orthorhombic CN5Ta6 (010) in #38 (9.1 Å thick film) was studied in PBE, where its average nearest-neighbour interatomic distance equals 2.038 angstrom, its slab thickness between the outermost nuclei equals 8.421 angstrom and its minimum nearest-neighbour distance equals 1.949 angstrom. A sheet of CrNbSe4 in Pmn21 (2 layers) was studied in WC, where its calculated band gap equals 0.00 eV. Selenium at the phosphorus position in tetragonal Al4As2PSb in #111 (1 in every 8 substituted) was studied in PBE, where its substitution energy equals 0.40 eV. A neutral aluminum vacancy in tetragonal Al2AsP in #115 (pure-element reservoirs, 32-atom supercell) was studied in PET-OMat-S+D3(BJ) (machine-learned potential), where its defect formation enthalpy ΔH_f equals 4.64 eV.